Computed values

Formula & System & Functional & Remark & Quadrupole coupling C_Q of ⁷¹Ga [MHz] \\
\hline
amorphous InGaZnO4 cooled from the melt at 270 K/ps & Ga atom (bonded to 4 O; 3.18 Å from the defect) at interstitial H (charge -1; as a hydroxyl; nearest metals Zn at 2.1 Å, Ga at 2.3 Å, Ga at 2.5 Å, In at 2.9 Å and In at 3.2 Å) & LAK on r²SCAN geometries & such values missed their lab check; a learned potential made the glass; metals trap two of the electrons, and in HSE06 such forms are almost never as stable as charge +1; includes a lasting rearrangement of the glass & 20.5 \\